DFT results

Task: estimate the MS-PBEl result for AgCuBi (I4mm).
Answer: formation enthalpy 0.20 eV per atom

Q: What does GW (G₀W₀@PBEsol) give for SrMg2As2 (P-3m1) (+1.5% [0001] uniaxial strain)?
A: The calculated electronic band gap is 1.98 eV.

Task: estimate the r²SCAN+D3(BJ)-ATM result for SiS2 (P3221).
Answer: min. optical phonon freq. at Γ (imag. as negative) 67.41 cm^-1, average high-frequency dielectric constant 5.484, n_avg (long-wavelength limit, mean over directions) 2.342 and extraordinary minus ordinary refractive index 0.122

Q: What does MACE-MPA-0 (machine-learned potential) give for Nb2Ni3 (Immm)?
A: The Hill shear modulus is 63.63 GPa, the Hill Young's modulus EH is 171.9 GPa, the Poisson's ratio νH in the Hill approximation is 0.351, the longitudinal wave speed cL in a polycrystal is 5.631 km s⁻¹, the polycrystalline shear wave velocity is 2.700 km s⁻¹ and the Debye characteristic temperature from elastic data is 377.1 K.
When Nb2Ni3 (amorphous) is measured, the Young's modulus is 125 GPa.

Q: What does BEEF-vdW give for SnFe3Ge2 (P6/mmm) (-1.5% uniaxial strain along [11-20])?
A: The electronic DOS in a window of about ±0.2 eV centered on the Fermi energy is 0.899 states/eV per atom, the spin polarization around the Fermi energy is -20.35 %, the maximum site-projected spin moment is 1.759 Bohr magnetons, the elastic strain energy is 2.012 meV atom⁻¹ and the σ (uniaxial, tension positive) is -2.705 GPa.

Q: What does PET-OMAD-S (machine-learned potential) give for Sn2PbSiO8 (Cmmm)?
A: The average volume per atom is 11.4 Å³/atom.

Task: estimate the N12 result for Nb2CuGe (P4/mmm).
Answer: calculated electronic band gap 0.00 eV

Q: What does r²SCAN+SOC give for Ta2WRu2 (I4mm)?
A: The electronic DOS in a window of about ±0.2 eV centered on the Fermi energy is 1.219 states/eV per atom.

Q: What does r²SCAN+SOC give for Ti3Cu2 (I4/mmm) (same cell size and shape as Zr3Cu2)?
A: The electronic DOS in a window of about ±0.2 eV centered on the Fermi energy is 1.222 states/eV per atom.

Task: estimate the HSE06 hybrid DFT result for NbNi3 (Pm-3n) (remark: doubtful: the cell is unstable against strain in DFT).
Answer: B0 223 GPa

Task: estimate the rVV10 result for Pt3Se4Te2 (P3m1) (under an applied pressure of 0.5 GPa) (remark: without LO-TO splitting).
Answer: ω_max(Γ) 197 cm^-1

Task: estimate the DFT-LDA result for KBrCl2 (R-3m) (under +4.5% shear between [1-100] and [0001]).
Answer: calculated electronic band gap 2.06 eV